## reaction Al(C2H5)3* → Al(C2H5)2* + C2H5* on Al-terminated γ-TiAl(110) precovered with 8.8 CH3 per nm², 1.37 nm² cell
rev-vdW-DF2 results
remark: the layer has a lower arrangement that the search missed; the surface itself rearranges; the search may have missed a lower arrangement of the layer; may include a further rebuilding of the surface; the layer is metastable
TS Al···C distance (bond cleavage): 2.69 Å
abs(ν_imag) at the TS, rigid slab: 114 cm^-1
E_ZPE(TS) − E_ZPE(IS): 0.06 eV

## reaction Al(N(CH3)2)2(EtCp)* → Al(N(CH3)2)2* + (EtCp)* on Al/Ru-terminated RuAl(110)
rev-vdW-DF2 results
TS Al···C distance (bond cleavage): 2.74 Å
abs(ν_imag) at the TS, rigid slab: 195 cm^-1
total net Bader charge of the adsorbed species in the TS geometry: -0.36 e
E_ZPE(TS) − E_ZPE(IS): -0.06 eV